Computed values

the gas-phase dissociation ZrCl4(CO) → ZrCl3(CO) + Cl by ωB97M-V//ωB97X-D3(BJ) (remark: not checked against measurements) => BDE(0 K) 4.52 eV
Pt(OAc)(g) dissociating to Pt(g) and OAc(g) by PBE0-D3(BJ)//ωB97X-D3(BJ) (remark: not checked against measurements; a ground state's spin is unsure) => BDE(0 K) 2.84 eV